Computed values

compound  symmetry  system  method  exfoliation energy per unit area (HSE06+TS-vdW) [meV/Å²]
HfTe$_3$  P2$_1$/m  scheme: MBD-FI, parts: layers  HSE06+TS (on r2SCAN+D4's structures)  28.7
BrSeTa  C2/m  scheme: MBD-FI, parts: layers  HSE06+TS  23.5